DFT results

Task: estimate the DFT-PBEsol result for Mg3HgZn2O6 (P1).
Answer: average volume per atom 13 A^3/atom